Simulation summary

formula, symmetry, system, method, remark, result, experiment
LiLuF4, P4/nbm, -, HSE06 hybrid DFT, -, calculated direct band gap 9.60 eV, "LiLuF4 (scheelite, I41/a): band gap 11.0 eV"
Y2Sc3S6, C2/m, -, "r2SCAN, for the best-conducting or the mean polarisation", -, lowest plasmon energy (best-conducting or mean polarization) 2.08 eV, -
tetragonal LiMg2BTe4, I-42m, -, B3LYP, -, ε_inf 5.53; frequency of the softest optical mode at the Brillouin-zone center 61 cm-1; frequency of the highest optical mode at the Γ point (LO–TO splitting included) 486 cm-1, -
Cu3GaTe4, I-42m, spin-orbit: if heavy, "the Boltzmann equation for a metal (on r2SCAN's electron-phonon coupling, with PBEsol's spin-orbit correction)", -, "r2SCAN electron-phonon resistivity at 300 K, SOC-corrected where applicable 28.22 μΩ-cm; lowest principal value of ρe-ph at 300 K from r2SCAN with any correction for spin-orbit interaction 25.97 μΩ-cm; ρ_max/ρ_min over directions (r2SCAN, SOC-corrected where applicable) 1.14; electron MFP at 300 K (r²SCAN, incl. SOC correction if any) 8.4 nm; Drude transport lifetime τtr at T = 300 K 14.4 fs; 300 K resistivity of 8-nm-wide square nanowires from r2SCAN, corrected for spin-orbit interaction where applicable 45.3 μΩ-cm", -
TiNbTe4, P2/m, -, r2SCAN+D4, -, K0 30 GPa, -
orthorhombic PbYMn2Te8, Pmma, "wavelength: 633, thickness: 10", r2SCAN+rVV10, -, color coordinate difference a* − b* 17, -
trigonal Sb5Te4, P-3m1, -, r2SCAN meta-GGA, -, cell volume per atom 32.3 Å^3/atom, -
Gd2MgSiO6, P21/c, temperature: 300, r2SCAN meta-GGA, without scattering by spins, "κL along the highest-κ direction at 300 K (r2SCAN, BTE) 8.73 W/m-K; isotropic average of the lattice thermal conductivity tensor at 300 K without isotopic disorder (phonon Boltzmann equation, r2SCAN meta-GGA) 7.85 W/m-K; lattice thermal conductivity along the a axis at 300 K from the Boltzmann transport equation with r2SCAN 8.40 W/m-K; component of the lattice thermal conductivity tensor along b at 300 K (DFT-r2SCAN, BTE) 6.48 W/m-K; lattice thermal conductivity κL in the c direction at 300 K from the phonon BTE with the r2SCAN functional 8.45 W/m-K", -
Ta4C3S2, P-3m1, -, r2SCAN+D4, -, mass per unit volume 11.10 g/cm3; energy relative to competing phases 22 meV per atom; density of states at the Fermi level 0.15 per eV per atom, -
rhombohedral Li2Sn2TeSe2, R-3m, -, r2SCANh, -, ε_inf 12.57; frequency of the softest optical mode at the Brillouin-zone center -12 cm-1; frequency of the highest optical mode at the Γ point (LO–TO splitting included) 366 cm-1, -
MgAgSn, F-43m, -, r2SCAN meta-GGA, -, mass per unit volume 6.13 g/cm3; energy relative to competing phases -8 meV per atom; cohesive energy of the solid 2.77 eV atom⁻¹; density of states at the Fermi level 0.34 per eV per atom, -
Cu4Mg3MoO8, R-3m, -, r2SCAN+U, -, formation energy per atom -1.81 eV atom⁻¹, -
TiBeGe, P63/mmc, spin-orbit: if heavy, r2SCAN meta-GGA, -, "lowest principal value of ρe-ph at 300 K from r2SCAN with any correction for spin-orbit interaction 16.44 μΩ-cm; ρ_max/ρ_min over directions (r2SCAN, SOC-corrected where applicable) 1.16; electron-phonon resistivity at 77 K in the Ziman approximation 1.68 μΩ-cm; (1/ρ)(dρ/dT) of the phonon-limited resistivity at 300 K in r2SCAN with any SOC correction 0.413 % per K; Drude relaxation time at 300 K (r2SCAN, with any spin-orbit correction) 33.8 fs; unscreened free-carrier plasma energy (r2SCAN meta-GGA, any SOC correction included) 2.83 eV", -
orthorhombic RbBaAsSe4, Pnma, -, r2SCAN+rVV10, -, magnetization M 0.00 Bohr magnetons per atom, -
monoclinic CuO, C2/c, "gap: own, wavelength: 589, thickness: 30", "r2SCAN+U with independent particles and r2SCAN+U's gap, where absorption reaches 1 per μm", "by direct transitions alone, 0.34 eV above the indirect gap", photon energy at α = 1 × 10⁴ cm⁻¹ 1.78 eV, -
triclinic La4Ni2HfTiO12, P-1, -, r2SCAN+U, -, formation energy per atom -3.29 eV atom⁻¹, -
SrBiFeTiO6, R3, -, r2SCAN+U, -, formation energy per atom -2.48 eV atom⁻¹, -
orthorhombic RaPrCuS3(013) slab, Pnma, -, r2SCAN+rVV10, 4f levels left out, VBM depth below vacuum 4.37 eV, -
Hf3TaBe4Ge4, P-3m1, (10-14) surface, r2SCAN meta-GGA, -, vacuum work function 4.46 eV, -
trigonal WBSe3, P-3m1, -, Boltzmann equation in r2SCAN+rVV10, -, "relative coherence contribution to the lattice thermal conductivity at 300 K (BTE, r2SCAN) 0.24 %; r2SCAN Boltzmann-transport lattice thermal conductivity anisotropy (highest/lowest direction) at 300 K 98.20; lowest directional κL at 300 K (r2SCAN, phonon BTE) 0.76 W/m-K; mean relative spectral width of the phonon modes at 300 K from Boltzmann transport theory at the r²SCAN level 0.20 %; average lattice thermal conductivity at 300 K (r2SCAN+rVV10) 49.8 W/m-K", -
rhombohedral Mg6CdO7, R-3m, temperature: 300, Boltzmann equation in r2SCAN, -, "Tr(κL)/3 at 300 K from DFT (r2SCAN) and the Boltzmann transport equation 14.73 W/m-K; mean phonon Γ/ω (r2SCAN, 300 K) 1.2 %; relative coherence contribution to the lattice thermal conductivity at 300 K (BTE, r2SCAN) 9.34 %", -
rock-salt MgTe, -, -, HSEsol, -, formation energy per atom -0.99 eV atom⁻¹, "MgTe (wurtzite, P63mc): formation enthalpy -209.3 kJ/mol (298 K)"
triclinic Bi2SbAsO8, P-1, -, r2SCAN+rVV10, -, K0 130 GPa, -
tetragonal Y10AuP5S4, P4/mmm, -, r2SCAN meta-GGA, -, "ωp,mid/ωp,max (principal values) 1; solar absorptivity of a planar surface 54 %; light transmittance τv of a layer of thickness 10 nm under daylight illumination 63 %; plasmonic figure of merit −ε′/ε″ at 633 nm 0.00; reflectivity at 633 nm 20 %; polarization-dependent reflectance difference (633 nm) 6 points", -